Simulation summary

We ran r2SCAN+rVV10 on the etch step (*O)SiF3 + H2O(g) → *OH + SiF3(OH)(g) (H2O breaking the last Si-O back bond; once the site has reacted with 1 HF) on a-SiO<sub>2</sub> surface, OH coverage 4.1 nm⁻² (initial Si site coordination: 3 F at 1.56/1.57/1.57 Å + 1 O at 1.59 Å, A<sub>cell</sub> = 1.45 nm²) (remark: one patch of a glass that a learned potential made; one site of one small amorphous model; the surface is metastable, as it has a lower form) and found that its zero-point correction to the activation barrier (from the adsorbed state) is -0.12 eV, its zero-point correction to the transition-state energy (relative to the separated reactants) is -0.02 eV, its zero-point correction to the adsorption energy before reaction is 0.1 eV and its zero-point correction to the reaction energy (from the separated reactants to the separated products) is 0.03 eV.
When Sn substituting for Ga complexed with a Ga vacancy in IGZO (P2/m, No. 10) (Ga and Zn ordered in rows, charge -1, spin 1/2, about C1 symmetry, nucleus: O with 2 Ga at 1.88 to 2.21 Å and 2 Zn at 1.98 to 1.99 Å, 2.55 Å from the atom with the most spin) is calculated with r2SCAN on HSE06 geometries (remark: this charge is never the stable one; in a test radical the isotropic part was over 25% off the all-electron value), the isotropic ¹⁷O hyperfine coupling a is -23.3 MHz and the axial ¹⁷O hyperfine coupling b (A∥ = a + 2b) is -14.9 MHz.